Simulation summary

formula & space group & theory & L* & CIE 1976 a* coordinate & CIELAB b* & chroma (C*ab) \\
\hline
tetragonal Y4CuGa3 & P4/mmm & r2SCAN meta-GGA & 79 & 2 & 2 & 2 \\